First-principles data

We ran DFT (r2SCAN) on monoclinic CaFeGeO$_{5}$ (C2/c, monoclinic) and found that its enthalpy of formation is -2.10 eV per atom.

We ran r2SCAN+rVV10 on rhombohedral Co$_{2}$CuO$_{6}$Sc (R3, rhombohedral) and found that its largest atomic magnetic moment is 0.75 Bohr magnetons, its J$_{s}$ is 0.25 T and its magnetic energy difference ΔE = E$_{other}$ − E$_{FM}$ (lowest-energy other order) is 56 meV per magnetic atom.

We ran DFT (r2SCAN) on orthorhombic Li$_{7}$SiZn$_{2}$ (Imma, orthorhombic) (without spin polarization) and found that its mean atomic volume is 16.5 Å³ per atom.

We ran DFT (r2SCAN) on trigonal As$_{2}$LaZn$_{2}$ (P-3m1, trigonal) and found that its rigidity modulus is 32 GPa and its E is 84 GPa.

We ran hybrid DFT (HSE06) on triclinic O$_{12}$Y$_{4}$Zr$_{3}$ (P-1, triclinic) and found that its enthalpy of formation is -3.70 eV per atom.

We ran hybrid DFT (HSE06) on tetragonal AgFSrTe (P4/nmm, tetragonal) and found that its calculated band gap is 2.19 eV.

When orthorhombic K$_{2}$LiNbO$_{4}$ (Cmc2$_{1}$, orthorhombic) is calculated with DFT (r2SCAN), the mean atomic volume is 17.1 Å³ per atom.

We ran DFT (r2SCAN) on Ti2N (P63mc) and found that its crystal density is 4.90 g/cc, its signed distance to the hull of all other phases (positive above) is 65 meV/atom, its cohesive energy per atom is 6.11 eV per atom and its density of states at the Fermi level is 0.58 per eV per atom. When Ti2N (P42/mnm) is measured, the density is 4.913 g/cm³ (X-ray density).

When antifluorite Be$_{2}$Si is calculated with HSEsol, the net magnetization is 0.00 μB per atom.

We ran AFQMC on cohesion (with the RPA's size correction) on hexacelsian (Al$_{2}$BaO$_{8}$Si$_{2}$) (P-3, trigonal) and found that its AFQMC atomization energy per atom is 6.43 eV per atom and its fraction of the cohesive energy due to electron correlation is 28 %.

We ran HSEsol on orthorhombic BaCu$_{2}$Se$_{4}$Sn (Ama2, orthorhombic) and found that its enthalpy of formation is -0.91 eV per atom.

When Fe4PdP (P-3m1) is calculated with DFT (r2SCAN), the largest atomic magnetic moment is 2.98 Bohr magnetons, the J$_{s}$ is 1.76 T, the modulus of the electron spin polarization P(E$_{F}$) is 10 % and the magnetic energy difference ΔE = E$_{other}$ − E$_{FM}$ (lowest-energy other order) is 95 meV per magnetic atom.

We ran r2SCAN+rVV10 on monoclinic CNORb (Cm, monoclinic) and found that its calculated band gap is 5.02 eV.

We ran DFT (r2SCAN) on monoclinic Na$_{2}$O$_{6}$OsSb (P2$_{1}$/c, monoclinic) and found that its net magnetization is 0.00 μB per atom.

We ran DFT (r2SCAN) on tetragonal Co$_{4}$In$_{2}$NbTa (P4/mmm, tetragonal) and found that its enthalpy of formation is -0.14 eV per atom.

We ran DFT (r2SCAN) on rhombohedral Cd$_{2}$P$_{2}$Se$_{6}$ (R-3, rhombohedral) (species: O2, start: crystal) and found that its exothermicity of the O$_{2}$ uptake reaction is 5.63 eV per molecule and its O$_{2}$ uptake by weight in the first reaction step is 12.6 %.

When hexagonal CuLaRh$_{3}$Si (P-6m2, hexagonal) is calculated with DFT (r2SCAN), the mean atomic volume is 16.6 Å³ per atom.

We ran r2SCAN+rVV10 on monoclinic Fe$_{2}$N$_{2}$O$_{7}$Sr$_{8}$ (C2/m, monoclinic) and found that its calculated minimum direct band gap is 0.54 eV.

When monoclinic Hf$_{2}$O$_{6}$Ti (P2$_{1}$/c, monoclinic) (without spin polarization) is calculated with hybrid DFT (HSE06), the calculated band gap is 4.28 eV.

When CaMoN2 (R3m) is calculated with DFT (r2SCAN), the enthalpy of formation is -1.01 eV per atom.

When orthorhombic Ge$_{9}$Li$_{10}$Mn$_{8}$Ni$_{9}$ (Imm2, orthorhombic) is calculated with DFT (r2SCAN), the mean atomic volume is 12.3 Å³ per atom.

We ran DFT (r2SCAN) on Mn2VO4 (C2/m) and found that its enthalpy of formation is -2.27 eV per atom.

When cubic Cs$_{3}$F$_{6}$Y (Fm-3m, cubic) is calculated with DFT-PBE, the crystal density is 3.91 g/cc, the signed distance to the hull of all other phases (positive above) is 31 meV/atom and the cohesive energy per atom is 4.62 eV per atom.

When K2Na13Bi5 (I4/mmm) is calculated with r2SCAN+rVV10, the mean atomic volume is 28.2 Å³ per atom.

We ran r2SCAN+U on rhombohedral Fe$_{3}$MoO$_{6}$ (R-3, rhombohedral) and found that its enthalpy of formation is -1.75 eV per atom.

When monoclinic B$_{2}$BeLi$_{2}$O$_{5}$ (C2, monoclinic) is calculated with hybrid DFT (HSE06), the calculated band gap is 8.89 eV.

We ran hybrid DFT (HSE06) on rhombohedral Ca$_{3}$Mg$_{3}$Sb$_{4}$ (R3m, rhombohedral) and found that its calculated band gap is 1.36 eV.

When rhombohedral MnNaO$_{2}$ (R-3, rhombohedral) is calculated with r2SCAN+U, the rigidity modulus is 68.1 GPa and the E is 168 GPa.

When monoclinic CoNbO$_{4}$ (C2/m, monoclinic) is calculated with r2SCAN+U, the incompressibility is 192 GPa.

When Ni3Bi2S2 (Cmcm) (no spin) is calculated with DFT (r2SCAN), the crystal density is 8.53 g/cc, the cohesive energy per atom is 3.79 eV per atom and the density of states at the Fermi level is 0.33 per eV per atom. As measured, Ni3Bi2S2 (parkerite, Pmc21) has a density of 8.4 g/cm³.

When orthorhombic NbS$_{3}$Tl (Pnma, orthorhombic) is calculated with r2SCAN+rVV10, the mean atomic volume is 22.9 Å³ per atom.

We ran G0W0 with the Bethe-Salpeter equation (from r2SCAN) on ZnP2O6 (C2) (remark: estimated for the indirect exciton, with the direct one at 7.69 eV) and found that its calculated G0W0+BSE optical gap is 7.38 eV.